At the r²SCAN level, an O atom (bonded to 1 In, 1 Ga and 1 Zn; to 2 In, 1 Ga and 1 Zn without the defect; 3.16 Å from the defect) at interstitial H (charge -1; as H on metal; nearest metals Ga at 1.6 Å, In at 2.0 Å, Ga at 2.9 Å, Ga at 3.1 Å and Ga at 3.1 Å) in amorphous InGaZnO4 of low density (5.24 g/cm³) (remark: such values missed their lab check; a learned potential made the glass; usually not the lowest form at this charge) shows an electric quadrupole coupling constant C_Q of the O-17 nucleus of 3.29 MHz and a quadrupole asymmetry parameter η of 0.21.